Relaxed structures from a DFT study of CHCHCHCC adsorbed on Al/Cu-terminated η2-CuAl(001) (axes b < c < a)

They can include metastable forms and reference structures, such as a clean host or a free molecule. Learned potentials proposed many of the starting structures, and made any amorphous part.

A slab (Al60C5Cu55H3), relaxed in rev-vdW-DF2 with the first 80 atoms held:
123
Lattice="11.861 0 0 -5.7262 10.3872 0 0 0 27.5" pbc="T T F"
Al 3.222 1.439 6
Cu 5.719 1.651 6.026
Al -0.295 3.516 6
Cu 2.202 3.728 6.026
Al 8.048 5.594 6
Cu -1.315 5.806 6.026
Al 4.531 7.671 6
Cu 7.028 7.883 6.026
Al 1.013 9.749 6
Cu 3.511 9.961 6.026
Al 8.217 1.863 6.053
Al 4.699 3.94 6.053
Al 1.182 6.018 6.053
Al -2.335 8.095 6.053
Al 6.008 10.173 6.053
Cu 1.074 1.818 7.314
Cu 9.417 3.895 7.314
Cu 5.9 5.973 7.314
Cu 2.382 8.05 7.314
Cu -1.135 10.128 7.314
Cu 10.333 1.429 7.399
Cu 6.815 3.507 7.399
Cu 3.298 5.584 7.399
Cu -0.219 7.662 7.399
Cu -3.737 9.739 7.399
Al 5.745 1.694 8.638
Al 2.228 3.772 8.638
Al -1.29 5.849 8.638
Al 7.054 7.926 8.638
Al 3.536 10.004 8.638
Al 2.954 0.985 8.86
Al -0.563 3.063 8.86
Al 7.78 5.14 8.86
Al 4.263 7.217 8.86
Al 0.745 9.295 8.86
Al 0.163 0.276 9.083
Al 8.507 2.353 9.083
Al 4.989 4.431 9.083
Al 1.472 6.508 9.083
Al -2.046 8.586 9.083
Cu 7.436 0.541 10.321
Cu 3.919 2.618 10.321
Cu 0.401 4.696 10.321
Cu -3.116 6.773 10.321
Cu 5.227 8.851 10.321
Cu 4.834 0.152 10.406
Cu 1.317 2.229 10.406
Cu -2.201 4.307 10.406
Cu 6.143 6.384 10.406
Cu 2.625 8.462 10.406
Al 9.552 0.107 11.668
Cu 0.189 0.319 11.694
Al 2.686 0.531 11.72
Al 6.035 2.185 11.668
Cu 8.532 2.397 11.694
Al -0.832 2.608 11.72
Al 2.517 4.262 11.668
Cu 5.015 4.474 11.694
Al 7.512 4.686 11.72
Al -1 6.34 11.668
Cu 1.497 6.551 11.694
Al 3.995 6.763 11.72
Al -4.518 8.417 11.668
Cu -2.02 8.629 11.694
Al 0.477 8.841 11.72
Cu 7.404 0.486 12.982
Cu 3.886 2.564 12.982
Cu 0.369 4.641 12.982
Cu -3.148 6.718 12.982
Cu 5.195 8.796 12.982
Cu 4.802 0.097 13.067
Cu 1.284 2.175 13.067
Cu -2.233 4.252 13.067
Cu 6.111 6.33 13.067
Cu 2.593 8.407 13.067
Al 0.214 0.362 14.305
Al 8.557 2.44 14.305
Al 5.04 4.517 14.305
Al 1.523 6.595 14.305
Al -1.995 8.672 14.305
Al 5.804 1.737 14.524
Al -1.269 5.916 14.507
Al 7.102 7.994 14.532
Al 3.576 10.086 14.514
Al 2.212 3.788 14.564
Al -0.59 3.098 14.725
Al 0.793 9.316 14.726
Al 3.001 1.004 14.814
Al 7.79 5.182 14.751
Al 4.312 7.305 14.789
Cu 4.137 2.978 15.947
Cu 3.231 5.452 15.931
Cu 0.617 5.072 16.047
Cu -0.297 7.485 16.046
Cu 10.261 1.272 16.082
Cu 6.679 3.366 16.101
Cu -3.818 9.6 16.104
Cu 7.693 0.976 16.184
Cu -2.868 7.183 16.162
Cu 5.476 9.256 16.204
Al 8.913 3.052 17.119
Al -1.605 9.28 17.08
Al 0.608 0.997 17.163
Cu -0.471 3.219 17.24
Cu 0.829 9.423 17.23
Cu 7.848 5.271 17.261
Al -1.505 5.452 17.291
Al 1.767 7.143 17.321
Al 6.842 7.509 17.314
Al 3.268 9.569 17.276
Cu 3.065 1.178 17.424
Al 5.544 1.333 17.373
Cu 4.422 7.344 17.392
Al 1.994 3.432 17.485
Al 5.335 4.991 17.455
C 3.151 5.972 18.04
C 3.252 4.644 18.486
C 4.317 1.652 19.015
C 4.402 4.204 19.262
H 4.509 0.779 19.659
C 4.644 2.848 19.651
H 4.804 4.966 19.947
H 5.199 2.754 20.596

A slab (Al60C5Cu55H3), relaxed in rev-vdW-DF2 with the first 80 atoms held:
123
Lattice="11.861 0 0 -5.7262 10.3872 0 0 0 27.5" pbc="T T F"
Al 3.222 1.439 6
Cu 5.719 1.651 6.026
Al -0.295 3.516 6
Cu 2.202 3.728 6.026
Al 8.048 5.594 6
Cu -1.315 5.806 6.026
Al 4.531 7.671 6
Cu 7.028 7.883 6.026
Al 1.013 9.749 6
Cu 3.511 9.961 6.026
Al 8.217 1.863 6.053
Al 4.699 3.94 6.053
Al 1.182 6.018 6.053
Al -2.335 8.095 6.053
Al 6.008 10.173 6.053
Cu 1.074 1.818 7.314
Cu 9.417 3.895 7.314
Cu 5.9 5.973 7.314
Cu 2.382 8.05 7.314
Cu -1.135 10.128 7.314
Cu 10.333 1.429 7.399
Cu 6.815 3.507 7.399
Cu 3.298 5.584 7.399
Cu -0.219 7.662 7.399
Cu -3.737 9.739 7.399
Al 5.745 1.694 8.638
Al 2.228 3.772 8.638
Al -1.29 5.849 8.638
Al 7.054 7.926 8.638
Al 3.536 10.004 8.638
Al 2.954 0.985 8.86
Al -0.563 3.063 8.86
Al 7.78 5.14 8.86
Al 4.263 7.217 8.86
Al 0.745 9.295 8.86
Al 0.163 0.276 9.083
Al 8.507 2.353 9.083
Al 4.989 4.431 9.083
Al 1.472 6.508 9.083
Al -2.046 8.586 9.083
Cu 7.436 0.541 10.321
Cu 3.919 2.618 10.321
Cu 0.401 4.696 10.321
Cu -3.116 6.773 10.321
Cu 5.227 8.851 10.321
Cu 4.834 0.152 10.406
Cu 1.317 2.229 10.406
Cu -2.201 4.307 10.406
Cu 6.143 6.384 10.406
Cu 2.625 8.462 10.406
Al 9.552 0.107 11.668
Cu 0.189 0.319 11.694
Al 2.686 0.531 11.72
Al 6.035 2.185 11.668
Cu 8.532 2.397 11.694
Al -0.832 2.608 11.72
Al 2.517 4.262 11.668
Cu 5.015 4.474 11.694
Al 7.512 4.686 11.72
Al -1 6.34 11.668
Cu 1.497 6.551 11.694
Al 3.995 6.763 11.72
Al -4.518 8.417 11.668
Cu -2.02 8.629 11.694
Al 0.477 8.841 11.72
Cu 7.404 0.486 12.982
Cu 3.886 2.564 12.982
Cu 0.369 4.641 12.982
Cu -3.148 6.718 12.982
Cu 5.195 8.796 12.982
Cu 4.802 0.097 13.067
Cu 1.284 2.175 13.067
Cu -2.233 4.252 13.067
Cu 6.111 6.33 13.067
Cu 2.593 8.407 13.067
Al 0.214 0.362 14.305
Al 8.557 2.44 14.305
Al 5.04 4.517 14.305
Al 1.523 6.595 14.305
Al -1.995 8.672 14.305
Al 5.832 1.774 14.518
Al 7.108 7.989 14.529
Al 3.583 10.071 14.532
Al 2.246 3.779 14.566
Al -1.312 5.877 14.595
Al 2.994 0.976 14.711
Al -0.558 3.071 14.702
Al 4.298 7.268 14.717
Al 0.781 9.355 14.725
Al 7.765 5.196 14.793
Cu 3.177 5.485 15.946
Cu 4.143 2.98 15.98
Cu 0.655 5.058 15.998
Cu -0.292 7.545 15.958
Cu 10.263 1.286 16.076
Cu -3.837 9.585 16.07
Cu 7.707 0.99 16.181
Cu 6.676 3.407 16.179
Cu 5.469 9.255 16.183
Cu -2.848 7.178 16.274
Al 0.622 1.03 17.121
Al 9.001 3.123 17.11
Al -1.638 9.271 17.12
Cu 3.046 1.139 17.194
Cu -0.38 3.233 17.195
Cu 4.249 7.313 17.213
Al 6.695 7.367 17.239
Cu 0.821 9.431 17.209
Al 5.503 1.314 17.266
Cu 7.889 5.261 17.339
Al 3.254 9.54 17.263
Al 1.701 7.03 17.384
Al 2.229 3.582 17.605
Al 5.015 4.884 17.564
Al -1.308 5.612 17.584
C 0.159 6.134 18.847
C 3.584 4.189 19.022
H 4.125 3.301 19.401
C 1.258 6.158 19.461
C 3.444 5.188 20.05
C 2.453 6.137 20.203
H 4.241 5.239 20.805
H 2.561 6.895 20.984

A slab (Al60C5Cu55H3), relaxed in rev-vdW-DF2 with the first 80 atoms held:
123
Lattice="11.861 0 0 -5.7262 10.3872 0 0 0 27.5" pbc="T T F"
Al 3.222 1.439 6
Cu 5.719 1.651 6.026
Al -0.295 3.516 6
Cu 2.202 3.728 6.026
Al 8.048 5.594 6
Cu -1.315 5.806 6.026
Al 4.531 7.671 6
Cu 7.028 7.883 6.026
Al 1.013 9.749 6
Cu 3.511 9.961 6.026
Al 8.217 1.863 6.053
Al 4.699 3.94 6.053
Al 1.182 6.018 6.053
Al -2.335 8.095 6.053
Al 6.008 10.173 6.053
Cu 1.074 1.818 7.314
Cu 9.417 3.895 7.314
Cu 5.9 5.973 7.314
Cu 2.382 8.05 7.314
Cu -1.135 10.128 7.314
Cu 10.333 1.429 7.399
Cu 6.815 3.507 7.399
Cu 3.298 5.584 7.399
Cu -0.219 7.662 7.399
Cu -3.737 9.739 7.399
Al 5.745 1.694 8.638
Al 2.228 3.772 8.638
Al -1.29 5.849 8.638
Al 7.054 7.926 8.638
Al 3.536 10.004 8.638
Al 2.954 0.985 8.86
Al -0.563 3.063 8.86
Al 7.78 5.14 8.86
Al 4.263 7.217 8.86
Al 0.745 9.295 8.86
Al 0.163 0.276 9.083
Al 8.507 2.353 9.083
Al 4.989 4.431 9.083
Al 1.472 6.508 9.083
Al -2.046 8.586 9.083
Cu 7.436 0.541 10.321
Cu 3.919 2.618 10.321
Cu 0.401 4.696 10.321
Cu -3.116 6.773 10.321
Cu 5.227 8.851 10.321
Cu 4.834 0.152 10.406
Cu 1.317 2.229 10.406
Cu -2.201 4.307 10.406
Cu 6.143 6.384 10.406
Cu 2.625 8.462 10.406
Al 9.552 0.107 11.668
Cu 0.189 0.319 11.694
Al 2.686 0.531 11.72
Al 6.035 2.185 11.668
Cu 8.532 2.397 11.694
Al -0.832 2.608 11.72
Al 2.517 4.262 11.668
Cu 5.015 4.474 11.694
Al 7.512 4.686 11.72
Al -1 6.34 11.668
Cu 1.497 6.551 11.694
Al 3.995 6.763 11.72
Al -4.518 8.417 11.668
Cu -2.02 8.629 11.694
Al 0.477 8.841 11.72
Cu 7.404 0.486 12.982
Cu 3.886 2.564 12.982
Cu 0.369 4.641 12.982
Cu -3.148 6.718 12.982
Cu 5.195 8.796 12.982
Cu 4.802 0.097 13.067
Cu 1.284 2.175 13.067
Cu -2.233 4.252 13.067
Cu 6.111 6.33 13.067
Cu 2.593 8.407 13.067
Al 0.214 0.362 14.305
Al 8.557 2.44 14.305
Al 5.04 4.517 14.305
Al 1.523 6.595 14.305
Al -1.995 8.672 14.305
Al 5.813 1.758 14.526
Al 2.281 3.789 14.538
Al 7.109 7.981 14.515
Al 3.567 10.071 14.523
Al -1.32 5.887 14.594
Al -0.527 3.066 14.745
Al 4.287 7.271 14.748
Al 0.785 9.35 14.726
Al 3.005 1.022 14.789
Al 7.77 5.207 14.767
Cu 0.637 5.038 15.939
Cu 10.24 1.281 16.05
Cu 3.189 5.492 16.042
Cu -0.292 7.548 15.966
Cu -3.825 9.589 16.029
Cu 4.207 3.034 16.136
Cu 6.77 3.361 16.099
Cu 5.41 9.175 16.139
Cu 7.697 0.971 16.198
Cu -2.791 7.198 16.28
Al 5.434 5.129 17.125
Al -1.669 9.331 17.129
Al 9.001 3.085 17.165
Cu 0.784 9.434 17.227
Al 0.379 0.602 17.29
Cu 2.924 1.23 17.34
Al 5.48 1.299 17.316
Cu -0.424 3.165 17.29
Cu 7.979 5.284 17.29
Cu 4.266 7.303 17.309
Al 6.828 7.506 17.294
Al 3.218 9.513 17.271
Al 2.287 3.719 17.436
Al 1.659 7.017 17.427
Al -1.242 5.541 17.621
C 1.228 2.032 18.289
C 0.825 3.205 18.853
C 0.079 6.266 18.978
H -0.133 7.267 19.387
C 1.548 4.246 19.5
C 1.107 5.605 19.657
H 2.364 3.926 20.163
H 1.689 6.178 20.391

A slab (Al60C5Cu55H3), relaxed in rev-vdW-DF2 with the first 80 atoms held:
123
Lattice="11.861 0 0 -5.7262 10.3872 0 0 0 27.5" pbc="T T F"
Al 3.222 1.439 6
Cu 5.719 1.651 6.026
Al -0.295 3.516 6
Cu 2.202 3.728 6.026
Al 8.048 5.594 6
Cu -1.315 5.806 6.026
Al 4.531 7.671 6
Cu 7.028 7.883 6.026
Al 1.013 9.749 6
Cu 3.511 9.961 6.026
Al 8.217 1.863 6.053
Al 4.699 3.94 6.053
Al 1.182 6.018 6.053
Al -2.335 8.095 6.053
Al 6.008 10.173 6.053
Cu 1.074 1.818 7.314
Cu 9.417 3.895 7.314
Cu 5.9 5.973 7.314
Cu 2.382 8.05 7.314
Cu -1.135 10.128 7.314
Cu 10.333 1.429 7.399
Cu 6.815 3.507 7.399
Cu 3.298 5.584 7.399
Cu -0.219 7.662 7.399
Cu -3.737 9.739 7.399
Al 5.745 1.694 8.638
Al 2.228 3.772 8.638
Al -1.29 5.849 8.638
Al 7.054 7.926 8.638
Al 3.536 10.004 8.638
Al 2.954 0.985 8.86
Al -0.563 3.063 8.86
Al 7.78 5.14 8.86
Al 4.263 7.217 8.86
Al 0.745 9.295 8.86
Al 0.163 0.276 9.083
Al 8.507 2.353 9.083
Al 4.989 4.431 9.083
Al 1.472 6.508 9.083
Al -2.046 8.586 9.083
Cu 7.436 0.541 10.321
Cu 3.919 2.618 10.321
Cu 0.401 4.696 10.321
Cu -3.116 6.773 10.321
Cu 5.227 8.851 10.321
Cu 4.834 0.152 10.406
Cu 1.317 2.229 10.406
Cu -2.201 4.307 10.406
Cu 6.143 6.384 10.406
Cu 2.625 8.462 10.406
Al 9.552 0.107 11.668
Cu 0.189 0.319 11.694
Al 2.686 0.531 11.72
Al 6.035 2.185 11.668
Cu 8.532 2.397 11.694
Al -0.832 2.608 11.72
Al 2.517 4.262 11.668
Cu 5.015 4.474 11.694
Al 7.512 4.686 11.72
Al -1 6.34 11.668
Cu 1.497 6.551 11.694
Al 3.995 6.763 11.72
Al -4.518 8.417 11.668
Cu -2.02 8.629 11.694
Al 0.477 8.841 11.72
Cu 7.404 0.486 12.982
Cu 3.886 2.564 12.982
Cu 0.369 4.641 12.982
Cu -3.148 6.718 12.982
Cu 5.195 8.796 12.982
Cu 4.802 0.097 13.067
Cu 1.284 2.175 13.067
Cu -2.233 4.252 13.067
Cu 6.111 6.33 13.067
Cu 2.593 8.407 13.067
Al 0.214 0.362 14.305
Al 8.557 2.44 14.305
Al 5.04 4.517 14.305
Al 1.523 6.595 14.305
Al -1.995 8.672 14.305
Al 5.786 1.708 14.546
Al -1.24 5.922 14.516
Al 7.089 7.987 14.512
Al 3.562 10.071 14.535
Al 2.23 3.825 14.577
Al 2.947 0.972 14.652
Al -0.577 3.121 14.748
Al 4.302 7.258 14.743
Al 7.819 5.2 14.751
Al 0.791 9.33 14.759
Cu 4.139 2.956 15.959
Cu 6.703 3.397 15.965
Cu -3.834 9.558 16.041
Cu 10.235 1.299 16.071
Cu 3.25 5.426 16.053
Cu -0.285 7.509 16.077
Cu 7.624 1.021 16.208
Cu 0.669 5.093 16.16
Cu -2.877 7.175 16.159
Cu 5.469 9.286 16.158
Al 0.581 0.962 17.122
Cu 3.023 1.078 17.093
Al 8.895 3.067 17.104
Al -1.619 9.3 17.117
Cu 4.319 7.476 17.232
Cu -0.441 3.208 17.263
Cu 7.812 5.265 17.293
Al -1.53 5.44 17.284
Al 6.756 7.442 17.277
Cu 0.818 9.481 17.289
Al 3.256 9.681 17.304
Al 5.466 1.473 17.541
Al 2.095 3.335 17.504
Al 1.691 7.172 17.524
Al 5.665 4.295 18.059
C 3.209 6.127 18.086
C 3.786 4.939 18.466
C 5.334 2.671 19.279
C 3.157 3.893 19.311
C 4.062 2.91 19.835
H 6.013 2.112 19.943
H 2.324 4.196 19.965
H 3.746 2.383 20.745
